DFT results

According to PET-OMat-S (machine-learned potential), ZnSiS3 (R3c) (+1% uniaxial strain along [0001]) has a strain-induced change in total energy of 0.614 meV/atom and a uniaxial normal stress (compression negative) of 1.100 GPa. At the PBE+D3(BJ) level, FeTaP2I2 (P-6m2) (+0.8% biaxial strain parallel to (0001)) shows a near-Fermi-level density of states (DOS, window half-width ≈ 0.2 eV) of 0.639 states/eV per atom, a DOS spin polarization near E_F of -37.52 %, a max. atomic spin moment m_s of 1.356 μ_B and an avg. in-plane stress (+ = tension) of 1.202 GPa.